Calculated properties

Formula & Space group & System & Functional & Remark & Result \\
\hline
tetragonal YPd2Si2 & I4/mmm, No. 139 & relaxed using the r2SCAN functional & r2SCAN meta-GGA & - & areal ballistic conductance for transport normal to the (001) plane 0.823 ×10¹⁵ S/m²; areal ballistic conductance for transport normal to the (100) plane 0.561 ×10¹⁵ S/m²; areal ballistic conductance for transport normal to the (110) plane 0.544 ×10¹⁵ S/m²; areal ballistic conductance for transport normal to the (101) plane 0.624 ×10¹⁵ S/m²; areal ballistic conductance for transport normal to the (111) plane 0.570 ×10¹⁵ S/m² \\
trigonal YGaI & P-3m1, No. 164 & relaxed using the r2SCAN functional & r2SCAN+SOC & without dispersion, so weakly bound layers or chains may lie too far apart & areal ballistic conductance for transport normal to the (0001) plane 0.0298 ×10¹⁵ S/m²; areal ballistic conductance for transport normal to the (10-10) plane 0.0827 ×10¹⁵ S/m²; areal ballistic conductance for transport normal to the (11-20) plane 0.0823 ×10¹⁵ S/m²; areal ballistic conductance for transport normal to the (10-11) plane 0.0808 ×10¹⁵ S/m² \\
LaMg2Pd & Cmcm & r2SCAN structure, axes a < c < b & r2SCAN meta-GGA & - & areal ballistic conductance for transport normal to the (111) plane 0.413 ×10¹⁵ S/m² \\
orthorhombic Zr2CuGe4 & Cmcm, No. 63 & r2SCAN-relaxed structure, c < a < b & DFT (PBEsol) & - & areal ballistic conductance for transport normal to the (001) plane 0.367 ×10¹⁵ S/m²; areal ballistic conductance for transport normal to the (100) plane 0.389 ×10¹⁵ S/m²; areal ballistic conductance for transport normal to the (010) plane 0.177 ×10¹⁵ S/m²; areal ballistic conductance for transport normal to the (110) plane 0.388 ×10¹⁵ S/m²; areal ballistic conductance for transport normal to the (101) plane 0.342 ×10¹⁵ S/m²; areal ballistic conductance for transport normal to the (011) plane 0.366 ×10¹⁵ S/m² \\
rhombohedral Cu9S5 & R-3m, No. 166 & relaxed using the r2SCAN functional & LAK & - & areal ballistic conductance for transport normal to the (0001) plane 0.149 ×10¹⁵ S/m²; areal ballistic conductance for transport normal to the (10-10) plane 0.290 ×10¹⁵ S/m²; areal ballistic conductance for transport normal to the (11-20) plane 0.284 ×10¹⁵ S/m²; areal ballistic conductance for transport normal to the (10-11) plane 0.288 ×10¹⁵ S/m² \\
ThCr2Si2-type ScCo2Si2 & - & - & DFT (PBEsol) & not checked against measurements & areal ballistic conductance for transport normal to the (001) plane 0.654 ×10¹⁵ S/m²; areal ballistic conductance for transport normal to the (100) plane 0.478 ×10¹⁵ S/m²; areal ballistic conductance for transport normal to the (110) plane 0.461 ×10¹⁵ S/m²; areal ballistic conductance for transport normal to the (101) plane 0.504 ×10¹⁵ S/m²; areal ballistic conductance for transport normal to the (111) plane 0.487 ×10¹⁵ S/m²; ⟨G/A⟩ in the ballistic limit, averaged over all plane normals 0.541 ×10¹⁵ S/m² \\
orthorhombic YGe3 & Cmcm, No. 63 & r2SCAN-relaxed structure, c < a < b & r2SCAN meta-GGA & - & areal ballistic conductance for transport normal to the (001) plane 0.565 ×10¹⁵ S/m²; areal ballistic conductance for transport normal to the (100) plane 0.546 ×10¹⁵ S/m²; areal ballistic conductance for transport normal to the (010) plane 0.226 ×10¹⁵ S/m²; areal ballistic conductance for transport normal to the (110) plane 0.540 ×10¹⁵ S/m²; areal ballistic conductance for transport normal to the (101) plane 0.525 ×10¹⁵ S/m²; areal ballistic conductance for transport normal to the (011) plane 0.558 ×10¹⁵ S/m² \\
cubic Ca6Ag16N & Im-3m, No. 229 & relaxed using the r2SCAN functional & r2SCAN meta-GGA & - & areal ballistic conductance for transport normal to the (001) plane 0.297 ×10¹⁵ S/m²; areal ballistic conductance for transport normal to the (110) plane 0.286 ×10¹⁵ S/m²; areal ballistic conductance for transport normal to the (111) plane 0.291 ×10¹⁵ S/m² \\
orthorhombic NbPtSi & Pnma, No. 62 & relaxed using the r2SCAN functional, b the shortest axis and c the longest & HSE06 hybrid DFT & - & areal ballistic conductance for transport normal to the (001) plane 0.385 ×10¹⁵ S/m²; areal ballistic conductance for transport normal to the (100) plane 0.307 ×10¹⁵ S/m²; areal ballistic conductance for transport normal to the (010) plane 0.409 ×10¹⁵ S/m²; areal ballistic conductance for transport normal to the (110) plane 0.377 ×10¹⁵ S/m²; areal ballistic conductance for transport normal to the (101) plane 0.343 ×10¹⁵ S/m²; areal ballistic conductance for transport normal to the (011) plane 0.386 ×10¹⁵ S/m² \\
orthorhombic ZrIr & Cmcm, No. 63 & r2SCAN-relaxed structure, a < c < b & r2SCAN+SOC & - & areal ballistic conductance for transport normal to the (001) plane 0.336 ×10¹⁵ S/m²; areal ballistic conductance for transport normal to the (100) plane 0.594 ×10¹⁵ S/m²; areal ballistic conductance for transport normal to the (010) plane 0.184 ×10¹⁵ S/m²; areal ballistic conductance for transport normal to the (110) plane 0.587 ×10¹⁵ S/m²; areal ballistic conductance for transport normal to the (101) plane 0.528 ×10¹⁵ S/m²; areal ballistic conductance for transport normal to the (011) plane 0.330 ×10¹⁵ S/m² \\
cubic Li2PtSb & F-43m, No. 216 & relaxed using the r2SCAN functional & HSE06 hybrid DFT & - & areal ballistic conductance for transport normal to the (001) plane 0.631 ×10¹⁵ S/m²; areal ballistic conductance for transport normal to the (110) plane 0.638 ×10¹⁵ S/m²; areal ballistic conductance for transport normal to the (111) plane 0.664 ×10¹⁵ S/m² \\
tetragonal Ti2Ni2In & P42/mnm, No. 136 & relaxed using the r2SCAN functional & DFT (PBEsol) & - & areal ballistic conductance for transport normal to the (001) plane 0.656 ×10¹⁵ S/m²; areal ballistic conductance for transport normal to the (100) plane 0.350 ×10¹⁵ S/m²; areal ballistic conductance for transport normal to the (110) plane 0.322 ×10¹⁵ S/m²; areal ballistic conductance for transport normal to the (101) plane 0.555 ×10¹⁵ S/m²; areal ballistic conductance for transport normal to the (111) plane 0.499 ×10¹⁵ S/m² \\
cubic Y4PtGa12 & Im-3m, No. 229 & relaxed using the r2SCAN functional & r2SCAN meta-GGA & - & areal ballistic conductance for transport normal to the (001) plane 0.281 ×10¹⁵ S/m²; areal ballistic conductance for transport normal to the (110) plane 0.279 ×10¹⁵ S/m²; areal ballistic conductance for transport normal to the (111) plane 0.286 ×10¹⁵ S/m² \\
cubic Pd3Ga7 & Im-3m, No. 229 & relaxed using the r2SCAN functional & LAK & - & areal ballistic conductance for transport normal to the (001) plane 0.446 ×10¹⁵ S/m²; areal ballistic conductance for transport normal to the (110) plane 0.409 ×10¹⁵ S/m²; areal ballistic conductance for transport normal to the (111) plane 0.420 ×10¹⁵ S/m² \\
Nb2B3 & Cmcm & - & r2SCAN+SOC & not checked against measurements & areal ballistic conductance for transport normal to the (001) plane 0.805 ×10¹⁵ S/m²; areal ballistic conductance for transport normal to the (100) plane 0.708 ×10¹⁵ S/m²; areal ballistic conductance for transport normal to the (010) plane 0.558 ×10¹⁵ S/m²; areal ballistic conductance for transport normal to the (110) plane 0.705 ×10¹⁵ S/m²; areal ballistic conductance for transport normal to the (101) plane 0.729 ×10¹⁵ S/m²; areal ballistic conductance for transport normal to the (011) plane 0.802 ×10¹⁵ S/m² \\
cubic IrSn2 & Fm-3m, No. 225 & relaxed using the r2SCAN functional & LAK & - & areal ballistic conductance for transport normal to the (001) plane 0.595 ×10¹⁵ S/m²; areal ballistic conductance for transport normal to the (110) plane 0.588 ×10¹⁵ S/m²; areal ballistic conductance for transport normal to the (111) plane 0.612 ×10¹⁵ S/m² \\
orthorhombic NaAuGe & Imm2, No. 44 & r2SCAN-relaxed structure, a < b < c & LAK & - & areal ballistic conductance for transport normal to the (111) plane 0.440 ×10¹⁵ S/m² \\
hexagonal Nb5Si3B & P63/mcm, No. 193 & relaxed using the r2SCAN functional & HSE06 hybrid DFT & - & areal ballistic conductance for transport normal to the (0001) plane 0.490 ×10¹⁵ S/m²; areal ballistic conductance for transport normal to the (10-10) plane 0.421 ×10¹⁵ S/m²; areal ballistic conductance for transport normal to the (11-20) plane 0.427 ×10¹⁵ S/m²; areal ballistic conductance for transport normal to the (10-11) plane 0.464 ×10¹⁵ S/m² \\
cubic YPd2Sn & Fm-3m, No. 225 & relaxed using the r2SCAN functional & r2SCAN+SOC & the lattice has imaginary phonons at 295 K in one or more functionals & areal ballistic conductance for transport normal to the (001) plane 0.501 ×10¹⁵ S/m²; areal ballistic conductance for transport normal to the (110) plane 0.524 ×10¹⁵ S/m²; areal ballistic conductance for transport normal to the (111) plane 0.535 ×10¹⁵ S/m² \\
Mo2BC & Cmcm & r2SCAN structure, axes c < a < b & HSE06 hybrid DFT & the lattice has imaginary phonons at 295 K in one or more functionals & areal ballistic conductance for transport normal to the (001) plane 0.754 ×10¹⁵ S/m²; areal ballistic conductance for transport normal to the (100) plane 0.786 ×10¹⁵ S/m²; areal ballistic conductance for transport normal to the (010) plane 0.387 ×10¹⁵ S/m²; areal ballistic conductance for transport normal to the (110) plane 0.777 ×10¹⁵ S/m²; areal ballistic conductance for transport normal to the (101) plane 0.749 ×10¹⁵ S/m²; areal ballistic conductance for transport normal to the (011) plane 0.746 ×10¹⁵ S/m² \\
rhombohedral Mg2Ni3Si & R-3m, No. 166 & - & HSE06 hybrid DFT & not checked against measurements; this method has a lower state, which isn't used & areal ballistic conductance for transport normal to the (0001) plane 0.687 ×10¹⁵ S/m²; areal ballistic conductance for transport normal to the (10-10) plane 0.335 ×10¹⁵ S/m²; areal ballistic conductance for transport normal to the (11-20) plane 0.333 ×10¹⁵ S/m²; areal ballistic conductance for transport normal to the (10-11) plane 0.355 ×10¹⁵ S/m²; ⟨G/A⟩ in the ballistic limit, averaged over all plane normals 0.457 ×10¹⁵ S/m² \\
niobium tin carbide MAX phase & P63/mmc, No. 194 & relaxed using the r2SCAN functional & LAK & - & areal ballistic conductance for transport normal to the (0001) plane 0.448 ×10¹⁵ S/m²; areal ballistic conductance for transport normal to the (10-10) plane 0.710 ×10¹⁵ S/m²; areal ballistic conductance for transport normal to the (11-20) plane 0.695 ×10¹⁵ S/m²; areal ballistic conductance for transport normal to the (10-11) plane 0.703 ×10¹⁵ S/m² \\
orthorhombic Sc2Os5B4 & Pbam, No. 55 & r2SCAN-relaxed structure, c < a < b & DFT (PBEsol) & - & areal ballistic conductance for transport normal to the (111) plane 0.165 ×10¹⁵ S/m² \\
orthorhombic SrNiIn4 & Cmcm, No. 63 & r2SCAN-relaxed structure, a < c < b & HSE06 hybrid DFT & - & areal ballistic conductance for transport normal to the (111) plane 0.519 ×10¹⁵ S/m² \\